Simulation summary

* orthorhombic Cu₂HgGeS₂Te₂ in #42: WC volume 23.6 Å³/atom
* Ca2Pd4SiGeAs2 in Amm2: PET-MAD-S 1.6 (machine-learned potential) volume 18.4 Å³/atom
* orthorhombic CuGaSTe in #24: r2SCAN meta-GGA volume 22.7 Å³/atom
* orthorhombic RuPdAlGa in #47: TPSS volume 13.8 Å³/atom
* triclinic Ga₄Se₃S₅ in #1, +2.4% equibiaxial strain in (001): r2SCAN meta-GGA volume 24.6 Å³/atom
* orthorhombic CaCuGa₂Si in #44: DFT (PBEsol) volume 17.3 Å³/atom
* Mo2Al2C in P63/mmc: DFT (PBEsol) volume 14.3 Å³/atom
* cubic Mo₆GaSb in #200: PET-OMat-S (machine-learned potential) volume 16.0 Å³/atom
* monoclinic Sc₂SnSe₄ in #12: DFT (PBEsol) volume 25.7 Å³/atom
* cubic TaPtTl in #216: r2SCAN meta-GGA volume 20.6 Å³/atom
* monoclinic Na₂CuGaF₆ in #12: r2SCAN meta-GGA volume 13.8 Å³/atom
* monoclinic Fe₂NiPd in #12: EAM (force field) volume 12.5 Å³/atom